| Formula | Case | Functional | Remark | Result |
|---|---|---|---|---|
| amorphous mixed oxide of indium, gallium and zinc in the atomic proportions 2:3:1 | Ga atom (neighbours O at 1.90, 1.91, 1.92, 1.98, 2.18 and 2.28 Å; nearest metal In at 2.93 Å; 2.86 Å from the defect) at interstitial H (charge +1; as a hydroxyl; nearest metals Ga at 2.4 Å, Ga at 2.5 Å, In at 2.7 Å, Ga at 2.9 Å and Ga at 3.0 Å) | r2SCAN ΔSCF | not checked against measurements; a learned potential made the glass; without the cell's charged background, about 0.2 eV higher per unit of positive charge | Ga 2p binding energy relative to the average for gallium in the defect-free film 0.27 eV |
| amorphous SiO2 with 4.1 Si-CH3 per nm² | recoil ejection of Si(CH3) from the surface, kick along the outward normal to the group Si(CH3) as a whole, which has 3 Si-O bonds to the surface and whose Si lies 2.25 Å below the highest atom, 1.45 nm² cell at 0 K | r2SCAN | not checked against measurements; a learned potential made the glass | frozen-geometry removal energy E_rem of neutral Si(CH3) 15.37 eV |
| Ru(0001) with no preadsorbed species | band of the Ru-C stretch of CH bonded to two C and Ru (one mode per cell) at the reacting site after the step RuCp2 → C10H9Ru* + H* (RuCp2 dissociates at a C-H bond of a ring), lateral cell size 1.0 nm² | PBEsol | the product may have lower forms | mean internuclear distance r of the bonds taking part in the stretch 2.171 Å |
| GaN | oxygen substituting for nitrogen next to hydrogen at an interstitial site, total magnetic moment 1 μB for q = +1 and 0 μB for q = 0, metastable configuration at q = +1 | HISS | one charge is never the lowest (negative U); the pair isn't bound at some charges; this method missed its lab check | ε(+/0) − Ev 1.47 eV; Ec − ε(+/0) 2.58 eV |
| the reaction AlI3* → AlI2* + I* on Al-terminated θ-CuAl2(001) precovered with 2.2 dmap per nm² | 1.83 nm² cell, dmap: 1-dimethylamino-2-propoxide | harmonic transition-state theory on r2SCAN+rVV10//rev-vdW-DF2 | the same calculation in rev-vdW-DF2 missed its lab check on clean surfaces' barriers; the surface itself rearranges; any barrier to entering the layer is left out; may be too fast, as any rise to the separated fragments isn't counted | log10(reaction probability per collision from the gas) at 300 °C, site blocking by the layer ignored 0.0 |
| cubic BAs | carbon substituting for arsenic next to silicon substituting for boron, net charge 0 e | r2SCAN | such values missed their lab check, which had only other elements; one k-point can split like atoms by about 0.3 eV | initial-state EB(defective) − EB(pristine) for B 1s, averaged over 3 atoms 2.2 Å from the defect center 0.31 eV; initial-state EB(defective) − EB(pristine) for B 1s, averaged over 3 atoms 4.5 Å from the defect center 0.19 eV |
| entrance-channel complex of the gas-phase RuHF4 + BH3 → RuH2F3 + BH2F exchange reaction | quartet state | ωB97X-D3(BJ) | - | Ru–F distance (bond broken in the reaction) 2.22 Å; bond order (Mayer) of the Ru–F bond broken on going from reactants to products 0.18; B–H distance (bond broken in the reaction) 1.28 Å; bond order (Mayer) of the B–H bond broken on going from reactants to products 0.67; r(Ru–H) for the bond made in the reaction 3.38 Å; Mayer bond order of the Ru–H bond formed in the reaction 0.00 |
| the aqueous equilibrium [Ba(C2H5O7P2)(H2O)6]⁻ ⇌ [Ba(C2H4O7P2)(H2O)4]²⁻ + 2 H2O + H⁺ | ligand, in any protonation state: 1-hydroxyethane-1,1-diphosphonate | ωB97M-V/C-PCM//B3LYP-D4 with no outer waters and a literature proton hydration energy | the same calculation in ωB97M-V/SMD missed its lab check | −log Ka at 25 °C 16.8 |
| amorphous gallium-zinc oxide (1:1 Ga:Zn) | O atom (bonded to 1 Ga and 2 Zn; 3.42 Å from the defect) at an O vacancy (charge +2; the missing O was bonded to 1 Ga and 2 Zn; nearest metals Ga at 2.3 Å, Zn at 2.4 Å, Zn at 2.9 Å, Ga at 2.9 Å and Ga at 3.1 Å) | LAK on r2SCAN geometries | such values missed their lab check; a learned potential made the glass | NQCC C_Q for ¹⁷O 4.68 MHz |
| the gas-phase protolysis MoH2(EtCp)2 + HCOOH → MoH(EtCp)2(HCOO) + H2 | - | ωB97X-D3(BJ) | - | entropy of activation at 298 K and 1 bar (singlet pathway, from separated reactants) -171.1 J/(mol K); vibrational zero-point component of Δ‡H on the singlet PES referenced to the separated reactants -9.5 kJ mol⁻¹ |
| interstitial hydrogen near the interface between amorphous Al2O3 and bixbyite In2O3(001) | 0.9 Å into the bixbyite In2O3 from interface 1, bonded to 1 O at charge +1, bonded to 1 Al + 1 In at charge -1, Fermi level at the VBM of bixbyite In2O3, against H2 molecules | HISS | one site in one model; includes a wider rearrangement of the stack; its depth differs with its charge; not checked against measurements | formation energy (q = +1) -4.52 eV |
| zircon-type HfSiO4 | aluminum substituting for silicon next to a missing oxygen atom, charge 0, spin 1/2, about Cs symmetry, nucleus: Si with 4 O at 1.63 to 1.65 Å, 5.46 Å from the atom with the most spin | r2SCAN on HSE06 geometries | - | Voronoi atomic spin population ρ 0.004 electrons |